formula	space group	case	method	result	observed
Mn3O4	I41/amd	-	r2SCAN	K0 143 GPa	bulk modulus = 137.4 GPa
LiCeCu2P2	P-3m1, no. 164	-	r2SCAN	volume 15.8 A^3/atom	-
YAsTe	Pnma, no. 62	NM calculation	r2SCAN	volume 25.5 A^3/atom	-
Rb3Nb(O2)4	I-42m	-	r2SCAN	crystal density 3.95 g/cm3; formation energy ΔEcp relative to the most competing phases 80 meV atom⁻¹; cohesive energy (E_coh) 4.14 eV/atom	-